Simulation summary

We ran r2SCAN+U+rVV10 on NbMnI6 (R3) and found that its density is 5.14 g/cm³ and its energy above competing phases is 25 meV/atom.
We ran r2SCAN meta-GGA on Sr2CaF6 (I4/mmm) and found that its density is 3.98 g/cm³, its energy above competing phases is 14 meV/atom and its cohesive energy is 5.44 eV/atom.